Hf1 O4 Zr1 in Pc, Al-Ti pair (Al_Hf–Ti_Hf), spin-1/2 center of approximate C1 symmetry in the 0 charge state, polar o-phase, Hf and Zr ordered on alternate (001) planes
functional: PBEsol on HSE06 geometries
remark: a lower, rearranged state exists
N↑ − N↓ summed over all Al atoms: -0.01 electrons
N↑ − N↓ summed over all Hf atoms: 0.00 electrons
N↑ − N↓ summed over all O atoms: 1.02 electrons
N↑ − N↓ summed over all Ti atoms: 0.00 electrons
N↑ − N↓ summed over all Zr atoms: -0.01 electrons

reaction Ir(EtCp)(cod)* + O* → Ir(EtCp)* + cyclo[CH(O)CH2CH2CHCHCH2CH2CH]* on Ir(100), cod: 1,5-cyclooctadiene
functional: harmonic transition-state theory on RPBE//rev-vdW-DF2
remark: the path may rise further; only an estimate, as no saddle converged
log10(kf/s⁻¹) at 200 °C, per site at unit coverages: 3.4
log10(kf/s⁻¹) at 300 °C, per site at unit coverages: 4.9
log10(kf/s⁻¹) at 400 °C, per site at unit coverages: 5.9
log10 kb (s⁻¹ per site, unit coverages) at 300 °C: -12.3

Cu in Fm-3m, Co_Cu-C_i pair, cell with 108 lattice sites, defect–defect distance 4.03 Å, 1 bridging host atom, C 6-fold coordinated to Cu
functional: DFT (r2SCAN)
remark: a lower filling of the d orbitals may be missing
local magnetic moment on Co: 1.87 Bohr magnetons
local magnetic moment on C: 0.00 Bohr magnetons

α-AlF3(01-12) at the hexacoordinated surface site, reaction Al(HCOO)2* + F* + HCOOH(g) → Al(HCOO)3* + HF(g) at a top Al atom (originally bonded to 6 F), 1.92 nm² surface cell
functional: rev-vdW-DF2//r2SCAN+rVV10
remark: not checked against measurements; a state may be metastable
ligand uptake energy (negative = exothermic): 0.29 eV

5-coordinated surface site of ScF3 (100), ligand transfer F* + Sn(acac)2 → acac* + SnF(acac), which hands acac to a top Sc atom (originally bonded to 5 F), 1.62 nm² surface cell
functional: rev-vdW-DF2//r2SCAN+rVV10
remark: r2SCAN+rVV10 missed its lab check on barriers; a higher saddle may lie on the way; a lower path may exist; the saddle covers only a later part of the step
barrier height measured from the initial state of the reaction path: 0.27 eV
ETS relative to the separated reactants: -1.17 eV

OH/NH-terminated β-Si3N4(0001) with 6.0 OH nm⁻² and 6.0 NH nm⁻², intact adsorbed AlMe2(OiPr), coverage = 0.67/nm2
functional: r2SCAN on r2SCAN+rVV10 geometries
remark: the surface is metastable, as it has a lower form
change in vacuum level on adsorption (after minus before): -0.24 eV

4H-SiC, defect pair of vanadium at the Si position and the Si vacancy, Si_h–Si_k site pair, M(q = -1) = 2 μ_B, M(q = -2) = 1 μ_B
functional: HSE06 + one-dimensional multiphonon theory
remark: the spin is unsure; from an extrapolated curve; such values missed their lab check badly, and real capture can be far faster
electron-capture cross section of the -1 charge state at 300 K, direct multiphonon process: 4.7e-19 cm²
electron-capture cross section of the -1 charge state at 150 K, direct multiphonon process: 9e-20 cm²
electron-capture cross section of the -1 charge state at 450 K, direct multiphonon process: 1.3e-18 cm²
electron capture coefficient Cn at 300 K by direct multiphonon capture, initial charge state -1: 9.3e-12 cm³/s
thermal activation energy of σn near 300 K, electron capture at q = -1: 0.06 eV

reaction SiH2I2* → SiHI2* + H* on Si-terminated TaSi2(10-12) precovered with 7.9 CH3 per nm², surface cell area 1.53 nm²
functional: harmonic transition-state theory on r2SCAN+rVV10//rev-vdW-DF2
remark: the same calculation in rev-vdW-DF2 missed its lab check on clean surfaces' barriers; the surface itself rearranges; an adsorbed state may be short-lived; it may split as it lands; the layer has a lower arrangement that the search missed; the saddle is mainly another motion than the bond's breaking
log10 of the rate constant of the forward reaction in s⁻¹ at 200 °C: 6.9
log10 of the rate constant of the forward reaction in s⁻¹ at 300 °C: 7.9
log10 of the rate constant of the forward reaction in s⁻¹ at 400 °C: 8.6